Within r2SCAN, MnAl2 [P4/mmm] is found to have a mean density of states in a window of roughly ±0.2 eV centred on EF of 0.439 states/eV per atom, an average Fermi velocity of 5.072 10⁵ m/s, a spin polarization near the Fermi level of -25.64 %, a shear modulus (VRH average) of 71.37 GPa, a Hill-averaged Young's modulus of 169.4 GPa and a stiffness matrix element C11 of 220.7 GPa. ZnIn5 [Cmmm] was studied in PBEsol, where its mean density of states in a window of roughly ±0.2 eV centred on EF equals 0.415 states/eV per atom. Within MS2, AuGeSb [F-43m] (+1% axial strain in the [110] direction) is found to have a mean density of states in a window of roughly ±0.2 eV centred on EF of 0.256 states/eV per atom, an average Fermi velocity of 7.675 10⁵ m/s, an energy relative to the unstrained structure of 0.236 meV atom⁻¹ and a σ (uniaxial, tension positive) of 0.491 GPa. Within MS-PBEl, ZrV2SiC4 [P3m1] is found to have a mean density of states in a window of roughly ±0.2 eV centred on EF of 0.564 states/eV per atom. Co3Mn2Pd2Ni [P-4m2] was studied in PBEsol+SOC, where its mean density of states in a window of roughly ±0.2 eV centred on EF equals 1.472 states/eV per atom, its largest atomic spin magnetic moment equals 3.129 Bohr magnetons and its largest absolute orbital contribution to an atom's magnetic moment equals 0.088 Bohr magnetons. Within LDA, InB4P3As2 [R3m] is found to have a mean density of states in a window of roughly ±0.2 eV centred on EF of 0.181 states/eV per atom. Hf4N2AsS [P-6m2] (in the unit cell of Hf4C2AsS) was studied in LDA, where its mean density of states in a window of roughly ±0.2 eV centred on EF equals 0.362 states/eV per atom. LaNiAs [P63/mmc] (in the unit cell of LaNiSb) was studied in r2SCAN, where its mean density of states in a window of roughly ±0.2 eV centred on EF equals 0.344 states/eV per atom and its largest atomic spin magnetic moment equals 0.000 Bohr magnetons. Within PBEsol, Al5As2Sb3 [R-3m] (+2% uniaxial strain along [0001], other dimensions held) is found to have a mean density of states in a window of roughly ±0.2 eV centred on EF of 0.387 states/eV per atom, an energy relative to the unstrained structure of 2.969 meV atom⁻¹ and a σ (uniaxial, tension positive) of 2.246 GPa. Zr2Si2CGe3 [Cmm2] was studied in SOGGA, where its mean density of states in a window of roughly ±0.2 eV centred on EF equals 0.433 states/eV per atom. Within BLYP, Hf4Mo [R-3m] is found to have a mean density of states in a window of roughly ±0.2 eV centred on EF of 0.861 states/eV per atom. Mn2C [P63/mmc] was studied in HISS, where its mean density of states in a window of roughly ±0.2 eV centred on EF equals 0.334 states/eV per atom, its shear modulus (VRH average) equals 238.0 GPa, its Hill-averaged Young's modulus equals 582.2 GPa, its stiffness matrix element C11 equals 641.4 GPa, its stiffness matrix element C12 equals 217.9 GPa and its stiffness matrix element C13 equals 155.1 GPa.